{"compound": "CaAg3C5N5", "space_group": "Pm", "method": "DFT (r2SCAN)", "volume [Å³/atom]": 21.4}
{"compound": "MoSnO4", "space_group": "P213", "method": "r2SCAN+rVV10", "volume [Å³/atom]": 15.6}